DFT results

With PET-MAD-S 1.6 (machine-learned potential), we obtain for a (10-10) slab of wurtzite aluminum monophosphide (6.7-Å-thick slab) a specific surface energy of 0.86 J/m².